{"formula": "Ti6InBi", "sg": "Amm2, orthorhombic", "xc": "HSE06", "mean density of states in a window of roughly ±0.4 eV centred on EF [states/eV per atom]": 0.854}
{"formula": "Al5N2PAs2", "sg": "Imm2", "xc": "SevenNet-l3i5 (machine-learned potential)", "formation enthalpy [eV per atom]": -0.62}
{"formula": "InAlPAs", "sg": "Pmm2", "case": "neutral As-on-Al antisite (next to 4 As), 32-atom cell", "xc": "HSE06", "calculated largest Eg near the Fermi energy [eV]": 0.516, "calculated HOMO-LUMO gap [eV]": 0.516}
{"formula": "LaPt4", "sg": "I4/mmm, tetragonal", "xc": "r2SCAN", "calculated band-gap energy [eV]": 0.00}
{"formula": "La3FeAu", "sg": "C2/m", "case": "(010) surface, 7.7 Å film", "xc": "r2SCAN+rVV10", "calculated band-gap energy [eV]": 0.00}
{"formula": "Sb3AsS6", "sg": "P21/m, monoclinic", "xc": "r2SCAN+D3(BJ)", "calculated band-gap energy [eV]": 0.36}
{"formula": "Y5Ru2Au", "sg": "Fmmm", "case": "Ni substituting for Au, 1 in 4", "xc": "vdW-DF3-opt1", "mean density of states in a window of roughly ±0.4 eV centred on EF [states/eV per atom]": 0.809}
{"formula": "Li3Ba2TaN4", "sg": "C2/c", "case": "(001) surface, 19.2 Å film", "xc": "r2SCAN", "ionization potential (IP) [eV]": 3.02}
{"formula": "RbNaZnS2", "sg": "C2/c, monoclinic", "case": "Ag_Zn, substitution level 1/6", "xc": "MACE-MPA-0 (machine-learned potential)", "energy of substitution [eV]": 1.46}
{"formula": "chalcostibite CuSbS2", "case": "Ga_Sb, substitution level 1/8", "xc": "optB88-vdW", "remark": "doubtful: it includes the strain energy of another functional's geometry", "energy of substitution [eV]": -0.60}
{"formula": "Ta15W", "sg": "Pm-3m, cubic", "case": "Nb_Ta (site 1 of 4), substitution level 1/30", "xc": "SevenNet-l3i5 (machine-learned potential)", "energy of substitution [eV]": 0.01}
{"formula": "Sc6RuP2", "sg": "P-62m, hexagonal", "xc": "MGGAC", "mean density of states in a window of roughly ±0.2 eV centred on EF [states/eV per atom]": 1.105}
{"formula": "In3GaV4O16", "sg": "C2, monoclinic", "xc": "SCAN+rVV10", "remark": "doubtful: it includes the strain energy of another functional's geometry", "formation enthalpy [eV per atom]": -2.33}
{"formula": "Ti6C5", "sg": "C2/m", "case": "(110) surface, 4.4 Å film", "xc": "LDA", "work function φ [eV]": 3.08}
{"formula": "SrCuTeF", "sg": "P4/nmm, tetragonal", "case": "Sb_Te, substitution level 1/8", "xc": "PBEsol", "remark": "doubtful", "total spin moment ms of the cell [μ_B]": 0.323, "maximum local spin moment [μ_B]": 0.042}
{"formula": "Ta4Al5", "sg": "I4/mmm, tetragonal", "case": "neutral v_Al (next to 8 Al and 4 Ta), supercell of 27 atoms, under tantalum-rich conditions", "xc": "r2SCAN+SOC", "remark": "doubtful: it includes the strain energy of another functional's geometry", "energy of formation [eV]": 1.39}
{"formula": "WMo2S5Te", "sg": "Cm, monoclinic", "case": "atomically thin sheet, 3-layer", "xc": "r2SCAN", "remark": "doubtful", "ionization potential (IP) [eV]": 3.83}
{"formula": "Y2OS2", "sg": "P21/c", "case": "(001) surface, 13.4 Å film", "xc": "GAM", "remark": "doubtful: it includes the strain energy of another functional's geometry", "specific surface energy [J/m^2]": 0.65}
{"formula": "Mn3Ru3ZnP4", "sg": "P-6m2, hexagonal", "case": "As_P (9-fold site), substitution level 1/12", "xc": "PBEsol", "energy of substitution [eV]": 1.03}
{"formula": "PdRh2PtAg2", "sg": "C2/m, monoclinic", "xc": "PBEsol", "mean density of states in a window of roughly ±0.4 eV centred on EF [states/eV per atom]": 1.243, "Voigt–Reuss–Hill shear modulus [GPa]": 74.47, "polycrystalline Young's modulus (Hill) [GPa]": 199.1, "Γ-point frequency of the computational cell's topmost phonon branch [1/cm]": 232.4, "ΔH_mix relative to RhPtAg (P2/m) and PdRhAg (P2/m) [meV per atom]": -1.961, "Poisson's ratio (Hill)": 0.337}
{"formula": "TeAsI", "sg": "C2/m, monoclinic", "case": "P_As, substitution level 1/12", "xc": "HSE06+D3(BJ)", "energy of substitution [eV]": 0.44}
{"formula": "MgZn2Te3", "sg": "Cmc21, orthorhombic", "case": "neutral Zn_Mg, 24-atom simulation cell, with respect to the elemental phases", "xc": "r2SCAN+D3(BJ)-ATM", "energy of formation [eV]": 1.00}
{"formula": "NbSn3S8", "case": "Ta_Nb in a sheet, substitution level 1/4", "xc": "optPBE-vdW", "calculated largest Eg near the Fermi energy [eV]": 0.230}
{"formula": "HfZrS3Se", "sg": "C2/m", "case": "sheet, 3 layers", "xc": "HSEsol", "conduction band minimum below the vacuum level [eV]": 5.22}